Computed values

According to r²SCAN+rVV10, NbReMo$_2$Se$_8$ (space group Pmm2) (remark: without LO-TO splitting) has a highest-frequency Γ mode without LO–TO splitting of 330 1/cm.
At the HSE06 level, TaAu$_5$ (space group P4/mmm) (remark: without LO-TO splitting) shows a highest-frequency Γ mode without LO–TO splitting of 167 1/cm.
At the rVV10 level, GeSb2STe3 (space group R3m) (remark: without LO-TO splitting) shows a highest-frequency Γ mode without LO–TO splitting of 195 1/cm.
At the PBEsol level, HfPd$_2$Al (space group P6$_3$/mmc) (remark: without LO-TO splitting) shows a highest-frequency Γ mode without LO–TO splitting of 327 1/cm.
According to r²SCAN+D3(BJ), Rb$_2$Zn$_2$OSe$_2$ (space group C2/m) (remark: without LO-TO splitting) has a highest-frequency Γ mode without LO–TO splitting of 660 1/cm.
According to PBEsol, ordered Cd$_{0.4}$Zn$_{0.6}$S$_{0.4}$Se$_{0.6}$ (space group Imm2) (-2.25% uniaxial strain along [010], other dimensions held) (remark: without LO-TO splitting) has a highest-frequency Γ mode without LO–TO splitting of 307 1/cm.
According to PET-OMat-S (machine-learned potential), hcp Lu (+3% biaxial strain in the (11-20) plane) (remark: without LO-TO splitting) has a highest-frequency Γ mode without LO–TO splitting of 102 1/cm.
According to PBEsol, Sc$_2$ZrMg (space group Pmm2) (remark: without LO-TO splitting) has a highest-frequency Γ mode without LO–TO splitting of 242 1/cm.
According to PBEsol, Mn$_5$Fe (space group Cmmm) (remark: doubtful; without LO-TO splitting) has a highest-frequency Γ mode without LO–TO splitting of 301 1/cm.
According to HSE06, In$_2$B$_2$PSb$_3$ (space group P3m1) (remark: without LO-TO splitting) has a highest-frequency Γ mode without LO–TO splitting of 651 1/cm.
At the HSE06 level, CrGeN$_2$ (space group P6$_3$/mmc) (remark: without LO-TO splitting) shows a highest-frequency Γ mode without LO–TO splitting of 803 1/cm.
At the PET-OMAD-S (machine-learned potential) level, MgRh$_2$Al (space group P4/mmm) (remark: without LO-TO splitting) shows a highest-frequency Γ mode without LO–TO splitting of 352 1/cm.
According to HSE03, Ag2CuIn (space group P4/mmm) (remark: without LO-TO splitting) has a highest-frequency Γ mode without LO–TO splitting of 159 1/cm.
According to PBEsol, Au$_3$Ag$_2$ (space group C2/m) (-2.4% biaxial strain in the (001) plane) (remark: without LO-TO splitting) has a highest-frequency Γ mode without LO–TO splitting of 172 1/cm.
At the GFN1-xTB (tight binding) level, B4N3P (space group Cm) (remark: without LO-TO splitting) shows a highest-frequency Γ mode without LO–TO splitting of 1042 1/cm.
At the PBEsol level, RuAsSe (space group P21/c) (remark: without LO-TO splitting) shows a highest-frequency Γ mode without LO–TO splitting of 311 1/cm.
At the PET-OMAD-S (machine-learned potential) level, Pb$_3$SnSTe$_3$ (space group R3m) (-1% uniaxial strain along [0001]) (remark: without LO-TO splitting) shows a highest-frequency Γ mode without LO–TO splitting of 180 1/cm.
At the HISS+SOC level, Sr3Bi2O8 (space group R-3m) (remark: without LO-TO splitting) shows a highest-frequency Γ mode without LO–TO splitting of 786 1/cm.
At the r2SCAN level, CsClF$_6$ (space group R$\bar{3}$) (-1.6% biaxial strain in the (0001) plane) (remark: without LO-TO splitting) shows a highest-frequency Γ mode without LO–TO splitting of 578 1/cm.
According to HSE06, LuSi (space group Cmcm) (on the lattice of HfSi) (remark: without LO-TO splitting) has a highest-frequency Γ mode without LO–TO splitting of 438 1/cm.
According to MACE-MPA-0 (machine-learned potential), NaIn2I3 (space group Immm) (remark: without LO-TO splitting) has a highest-frequency Γ mode without LO–TO splitting of 108 1/cm.
At the PBEsol level, Hf$_2$SiN$_4$ (space group P$\bar{3}$m1) (remark: without LO-TO splitting) shows a highest-frequency Γ mode without LO–TO splitting of 1232 1/cm.
According to r2SCAN, CaZn$_2$PBr$_3$ (space group Pm) (remark: without LO-TO splitting) has a highest-frequency Γ mode without LO–TO splitting of 376 1/cm.
According to PBEsol, CdHgZn$_4$Se$_6$ (space group P3m1) (remark: without LO-TO splitting) has a highest-frequency Γ mode without LO–TO splitting of 234 1/cm.